[DFT-r2SCAN] MgHg4SeS4 (#82): volume per atom = 25.9 Å3/atom
[r²SCAN+rVV10] Th13O14Te12 (#164): compression modulus = 42 GPa
[DFT-r2SCAN] Co-Os-Pt compound Co16OsPt15 (#123): volume per atom = 13.3 Å3/atom
[r²SCAN+rVV10] Cu3PSe4 (#121), (101) surface plane: surface formation energy = 0.51 J m⁻²